Simulation summary

optB88-vdW//r²SCAN+rVV10 run on bare Ru(0001) surface, reaction HfCl4 → HfCl3* + Cl* at a full inhibitor layer of acetone (bound by acetone → C3H5O* + ½ H2; 4.4 per nm²), less one molecule per cell,, 1.57 nm² cell (remark: not checked against measurements; from a constrained structure, not a true saddle; the inhibitors move aside, over an unknown barrier) finished: ΔE‡ relative to the separated reactants = -1.25 eV, change in transition-state energy due to the inhibitor (inhibited − uninhibited, most favorable site on each) = 1.00 eV
r²SCAN+rVV10 run on bare W(110), reaction Hf(NMe2)4 → C8H23HfN4* + H* (by C-H scission; Hf(NMe2)4 = tetrakis(dimethylamido)hafnium) at a full inhibitor layer of phenol (bound by phenol → C6H5O* + ½ H2; 2.7 per nm²), less one molecule per cell,, 1.48 nm² cell (remark: not checked against measurements; an unconfirmed saddle) finished: ΔE‡ relative to the separated reactants = -0.46 eV, change in transition-state energy due to the inhibitor (inhibited − uninhibited, most favorable site on each) = 3.16 eV
ωB97M-V//r²SCAN+rVV10 run on amorphous SiO2 with 4.1 OH per 100 Å² of surface, reaction O-H* + TiI4 → O-TiI3* + HI at a full inhibitor layer of (dimethylamino)trimethylsilane (bound by SiMe3(NMe2) + H* → SiC3H9* + C2H7N; 2.8 per nm²), 1.45 nm² cell (remark: not checked against measurements; one patch of a glass that a learned potential made; the slab has a lower form) finished: ΔE‡ relative to the separated reactants = 1.71 eV, E_a from the adsorbed state = 2.27 eV, change in transition-state energy due to the inhibitor (inhibited − uninhibited, most favorable site on each) = 2.01 eV, reaction energy from the separated reactants to the adsorbed products = 0.96 eV, reaction energy to the fully separated products, referenced to the separated reactants = 1.07 eV
r²SCAN+rVV10 run on bare Cu(111) surface, reaction Hf(MeCp)2Me2 → Hf(MeCp)2Me* + Me* (Hf(MeCp)2Me2 = dimethylbis(methylcyclopentadienyl)hafnium) at a full inhibitor layer of butanethiol (bound by BuSH → C4H9S* + ½ H2; 6.1 per nm²), less one molecule per cell,, 1.48 nm² cell (remark: not checked against measurements; a higher saddle may lie on the way; a surface atom is drawn up, over an unknown barrier; from a constrained structure, not a true saddle; its electronic state is in doubt; the inhibitors move aside, over an unknown barrier) finished: ΔE‡ relative to the separated reactants = 2.80 eV, E_a from the adsorbed state = 3.47 eV, change in transition-state energy due to the inhibitor (inhibited − uninhibited, most favorable site on each) = 3.27 eV
optB88-vdW//r²SCAN+rVV10 run on Mo(110), with half a layer of O in threefold hollows (2×1), reaction Hf(NMe2)4 → HfC6H18N3* + C2H6N* (Hf(NMe2)4 = tetrakis(dimethylamido)hafnium) at a full inhibitor layer of butanethiol (bound by BuSH → C4H9S* + ½ H2; 5.0 per nm²), 1.82 nm² cell (remark: not checked against measurements; from a constrained structure, not a true saddle; the inhibitors move aside, over an unknown barrier) finished: ΔE‡ relative to the separated reactants = 5.24 eV, E_a from the adsorbed state = 6.19 eV
HSE06-D3(BJ)//r²SCAN+rVV10 run on hydroxylated monoclinic HfO2(-111), with 2.3 terminal OH and 2.3 bridging OH per nm², reaction O-H* + Ru(tmm)(CO)3 → O-Ru(CO)3(tmm·H)* (Ru(tmm)(CO)3 = tricarbonyl(trimethylenemethane)ruthenium), 1.31 nm² cell (remark: r2SCAN+rVV10 missed its lab check on barriers; a lower path may exist; the reference surface relaxed to a lower form; the surface rearranged as it relaxed) finished: ΔE‡ relative to the separated reactants = 0.43 eV
optB88-vdW//r²SCAN+rVV10 run on amorphous InGaZnO4 with 6.9 OH per 100 Å² of surface, reaction [C6H6N]* + Ru(tmm)(CO)3 → [C6H6N]Ru(tmm)(CO)2* + CO (Ru(tmm)(CO)3 = tricarbonyl(trimethylenemethane)ruthenium) at a full inhibitor layer of aniline (bound by aniline + OH* → C6H6N* + H2O; 4.3 per nm²), less one molecule per cell,, 1.16 nm² cell (remark: not checked against measurements; a higher saddle may lie on the way; a spectator ligand has slipped on or left its metal; one patch of a glass that a learned potential made; the slab has a lower form) finished: ΔE‡ relative to the separated reactants = 2.28 eV, E_a from the adsorbed state = 3.18 eV
HSE06-D3(BJ)//r²SCAN+rVV10 run on hydroxylated m-ZrO2(-111), bridging OH coverage 4.5 nm⁻², reaction [C2H5O]* + MoCl5 → Cl* + [C2H5O]MoCl4 at a full inhibitor layer of ethanol (bound by EtOH + OH* → C2H5O* + H2O; 4.5 per nm²), 1.33 nm² cell (remark: not checked against measurements; from a constrained structure, not a true saddle; the top may be a constrained point on the way into the layer) finished: ΔE‡ relative to the separated reactants = -0.67 eV